First-principles data

Within r2SCAN meta-GGA, Ag3NbS4 [Pmn21] is found to have a magnetic moment per atom of 0.00 Bohr magnetons per atom.

alpha-strontium metatantalate was studied in r2SCAN meta-GGA, where its magnetic moment per atom equals 0.00 Bohr magnetons per atom.

triclinic Na4Mn11O24 [P1, #1] was studied in r2SCAN+U, where its magnetic moment per atom equals 0.23 Bohr magnetons per atom.

Within GGA-PBEsol, rhombohedral Y2Ru3Si [R-3m, #166] is found to have a magnetic moment per atom of 0.00 Bohr magnetons per atom.

tetragonal Sc2ON [P4/mmm, #123] was studied in r2SCAN meta-GGA, where its magnetic moment per atom equals 0.00 Bohr magnetons per atom.

Within r2SCAN+rVV10, monoclinic IrAsSe [P2_1, #4] is found to have a magnetic moment per atom of 0.00 Bohr magnetons per atom.

tetragonal Zr3Te2 [I4/mmm, #139] was studied in optB86b-vdW, where its magnetic moment per atom equals 0.00 Bohr magnetons per atom.

Within r2SCAN meta-GGA, tetragonal Pb2HfO4 [I4/mmm, #139] is found to have a magnetic moment per atom of 0.00 Bohr magnetons per atom.

Within HSE06 hybrid DFT, scheelite-type thorium germanate is found to have a magnetic moment per atom of 0.00 Bohr magnetons per atom.

orthorhombic TaNbO2I4 [Pmn2_1, #31] was studied in HSE06 hybrid DFT, where its magnetic moment per atom equals 0.00 Bohr magnetons per atom.

HfTaCuAl3 [R3m] was studied in r2SCAN meta-GGA, where its magnetic moment per atom equals 0.00 Bohr magnetons per atom.

ilmenite-type LiAsO3 [R-3] was studied in r2SCAN+rVV10, where its magnetic moment per atom equals 0.00 Bohr magnetons per atom.

monoclinic Cd2Be3Se4S [P2_1, #4] was studied in r2SCAN+rVV10, where its magnetic moment per atom equals 0.00 Bohr magnetons per atom.

orthorhombic Hf2Zr3Ge5 [Cmcm, #63] was studied in r2SCAN meta-GGA, where its magnetic moment per atom equals 0.00 Bohr magnetons per atom.

Within r2SCAN meta-GGA, monoclinic Al4O3N2 [Cc, #9] is found to have a magnetic moment per atom of 0.00 Bohr magnetons per atom.

Within r2SCAN meta-GGA, W3Ga [P4/nmm] is found to have a magnetic moment per atom of 0.00 Bohr magnetons per atom.

orthorhombic KAgMo3O10 [Pnma, #62] was studied in r2SCAN+U, where its magnetic moment per atom equals 0.00 Bohr magnetons per atom.

Within r2SCAN meta-GGA, orthorhombic Cs2Cu3Se4 [Ibam, #72] is found to have a magnetic moment per atom of 0.00 Bohr magnetons per atom.

Within r2SCAN meta-GGA, HfNb4O8 [Cmce] is found to have a magnetic moment per atom of 0.00 Bohr magnetons per atom.

Within r2SCAN+rVV10, cubic Ba2BiMgO6 [Fm-3m, #225] is found to have a magnetic moment per atom of 0.10 Bohr magnetons per atom.

Within r2SCAN meta-GGA, tetragonal Hf7Pd35Te12 [I4/mmm, #139] is found to have a magnetic moment per atom of 0.00 Bohr magnetons per atom.

NaZr6C2 [P-3m1] was studied in r2SCAN meta-GGA (remark: the magnetic order is undecided), where its magnetic moment per atom equals 0.05 Bohr magnetons per atom.

Within r2SCAN meta-GGA, Ti7SnB12Sb [P3m1] is found to have a magnetic moment per atom of 0.01 Bohr magnetons per atom.

Within r2SCAN meta-GGA, orthorhombic TiSbTe [Immm, #71] is found to have a magnetic moment per atom of 0.00 Bohr magnetons per atom.

Ag7CuMnGa7O8S8 [P1] was studied in r2SCAN meta-GGA (remark: the magnetic order is undecided), where its magnetic moment per atom equals 0.12 Bohr magnetons per atom.

monoclinic LaIn3S6 [P2_1/m, #11] was studied in HSE06 hybrid DFT, where its magnetic moment per atom equals 0.00 Bohr magnetons per atom.

triclinic In5Ga2Al5TeS17 [P1, #1] was studied in HSE06 hybrid DFT, where its magnetic moment per atom equals 0.00 Bohr magnetons per atom.

tetragonal KTa7Nb2C9 [P4/mmm, #123] was studied in r2SCAN meta-GGA, where its magnetic moment per atom equals 0.00 Bohr magnetons per atom.

orthorhombic KBa2AlO4 [Pnma, #62] was studied in r2SCAN meta-GGA, where its magnetic moment per atom equals 0.00 Bohr magnetons per atom.

trigonal Ca2Mg12Mn4Rh9Pd8 [P-3m1, #164] was studied in r2SCAN meta-GGA, where its magnetic moment per atom equals 0.00 Bohr magnetons per atom.

tetragonal SrBi2O4 [P4_2/mbc, #135] was studied in r2SCAN+rVV10, where its magnetic moment per atom equals 0.00 Bohr magnetons per atom.

Rb2BaO2 [P212121] was studied in HSE06+D3, where its magnetic moment per atom equals 0.00 Bohr magnetons per atom.